Calculated properties

- amorphous GeS2, reaction S-S + CH3OH → S-OCH3 + H-S of one molecule with one S-S bond, at one 2.06 Å bond picked as typical, with the attacked S bonded to 1 S and 1 Ge, and the leaving S to 2 S at an angle of 107° to the bond, with the molecule beside it, before it reacts: r2SCAN+rVV10 (remark: a learned potential made the glass) attacked sulfur to leaving sulfur distance 2.04 Å, r(S_attacked–O_molecule) 3.46 Å, distance d(O–H) between the molecule's O and the H being transferred 0.97 Å, distance between the leaving S and the transferred H 5.18 Å